DFT results

DD-PBE0 on HSE06 geometries predicts that Au replacing Si (Au_Si) in 3C-silicon carbide [F-43m] (3C polytype, charge +1, spin 1, about C1 symmetry, nucleus: C with 4 Si at 1.88 to 1.89 Å, 5.48 Å from the atom with the most spin, mean of 2 alike) (remark: the ground state is unsure) has a ¹³C isotropic hyperfine parameter a_iso of 7.06 MHz, an anisotropic ¹³C HFC A_aniso (A∥ = A_iso + 2A_aniso) of 2.16 MHz and a Voronoi atomic spin population ρ of 0.039 electrons.
r2SCAN on HSE06 geometries predicts that the N–N complex (N_C–N_C) in carbon (C) [Fd-3m] (charge +1, spin 1/2, about D3d symmetry, nucleus: C with 1 N at 1.48 Å and 3 C at 1.53 to 1.55 Å, 1.48 Å from the atom with the most spin, mean of 6 alike) (remark: in a test radical the isotropic part was over 25% off the all-electron value) has a ¹³C isotropic hyperfine parameter a_iso of -14.5 MHz and an anisotropic ¹³C HFC A_aniso (A∥ = A_iso + 2A_aniso) of 1.28 MHz.